compound	space group	system	functional	remark	result	experiment
Bi2SSeTe	-	atomically thin sheet	GLLB-SC	-	calculated bandgap 2.30 eV	-
SnPbSSe	-	sheet, +0.75% biaxial strain in its plane	r2SCAN meta-GGA	doubtful	valence band maximum below the vacuum level 3.67 eV	-
FeSn2	I4/mcm	no spin	DFT (PBEsol)	-	lattice parameter a 6.299 angstrom; cell parameter along the c axis 5.376 angstrom; density 9.134 g/cm^3; average nearest-neighbour interatomic distance 2.700 angstrom	FeSn2 (C16, I4/mcm): a = 6.542, c = 5.326 Å
ScGaB2N4	P-42m	+1.6% axial strain along [110] at fixed cross-section	r2SCANh	-	calculated bandgap 3.42 eV	-
Ru2Ir5Co5	P3m1	(0001) plane strained biaxially by -1.5%	DFT (PBEsol)	-	lattice strain perpendicular to the (0001) planes 1.041 %	-
WSeTe	P-6m2	-	PBE0@PBE	-	calculated bandgap 1.81 eV	-
LaTiO2S	P4/mmm	-	r2SCAN meta-GGA	-	lattice parameter a 3.990 angstrom; cell parameter along the c axis 4.765 angstrom; density 5.490 g/cm^3; average nearest-neighbour interatomic distance 2.238 angstrom	-
Co2Si	I4/mmm	-	DFT (PBEsol)	-	heat of formation -0.40 eV/atom	Co2Si (Pnma): formation enthalpy = -115 kJ/mol (298 K)
Ca2TiSnO6	Pmm2	at 4 GPa	DFT (PBEsol)	-	calculated min. direct gap 3.315 eV	-
WMo2	P-3m1	(0001) plane strained biaxially by +1%	EAM (force field)	-	atomic volume 16.0 Å^3/atom	-
B20 CoSi	P2_13	-	GFN1-xTB (tight binding)	-	minimum optical phonon frequency ω_min at the Γ point (imaginary modes negative) 166.8 cm-1	-
La3Mn4Pb4	I-42m	-	DFT (PBE)	-	atomic volume 25.1 Å^3/atom	-